DFT results

When La2CdZnSbPO2 [I212121, #24] is calculated with DFT-r2SCAN (remark: doubtful: it includes the strain energy of another functional's geometry), the energy of formation is -1.97 eV/atom.
We ran r²SCAN+D3(BJ) on AgAuSnTiTe4 [C2, #5] and found that its energy of mixing from Ag2SnTiTe4 and Au2SnTiTe4 in the Fmm2 structure is 0.938 meV/atom.
We ran HISS on Nb_Ta in barium tantalum oxide (Ba3Ta2O7) [I4/mmm, #139] (substituted fraction x = 1/4) (remark: doubtful: the cells may be in different spin or electronic states, so their differences needn't come from the stated change) and found that its density of states within about 0.4 eV of the Fermi level is 0.209 states/eV per atom.
When the (11-20) face of scandium indium tin carbide (Sc4InSnC2) [P-6m2, #187] (8.3 Å thick) is calculated with vdW-DF3-opt2, the theoretical band gap is 0.00 eV.
When the (10-11) face of barium copper phosphide (BaCu4P2) [R-3m, #166] (3.4 Å thick) is calculated with SG4, the work function is 3.02 eV.
When the (010) face of Ga3NPAs [Imm2, #44] (3.7 Å thick) is calculated with AM05, the ionization energy is 4.64 eV.
When a (001) film of SrIr4Ga2Ge4 (about 9 Å thick (on the ordered crystal's own axes), with Pb for the outermost Ge) is calculated with DFT-r2SCAN, the work function is 4.31 eV.
When the (010) face of niobium vanadium oxide (NbVO5) [P21/m, #11] (5.5 Å thick) is calculated with DFT-r2SCAN, the ionization energy is 7.49 eV.
We ran DFT-PBEsol on Ga substituting for Si in Y2RuFeSi2 [P-4m2] (1 in 8) and found that its substitution energy is 1.06 eV.
We ran DFT-HSE06 on the (010) face of Sc6Ge2PTe3 [C2/m, #12] (11.8 Å thick) and found that its theoretical band gap is 0.00 eV.
We ran DFT-r2SCAN on the (001) face of Hf-Pt-Au compound Hf2PtAu [P21/m, #11] (12.6 Å thick) and found that its density of states within about 0.2 eV of the Fermi level is 0.558 states/eV per atom.
We ran DFT-HSE06 on v_Mo^0 (site 1 of 2) in Mo2V2S3Te5 [P3m1, #156] (cell size N_atoms = 36) and found that its density of states within about 0.4 eV of the Fermi level is 0.274 states/eV per atom, its spin polarisation near the Fermi level is -10.68 %, its net spin moment of the cell is 6.641 μB and its largest spin moment on one atom is 1.619 μB.